First-principles data

AlBr2I* → AlBrI* + Br* step on Al-terminated D0₂₃-ZrAl3(110)
functional: rev-vdW-DF2
d_TS(Al-Br), breaking bond: 2.94 Å
modulus of the imaginary harmonic frequency of the transition structure on a rigid slab: 43 cm⁻¹
q_Bader(ads) at the TS: -1.34 e
zero-point energy correction to the forward activation energy: -0.01 eV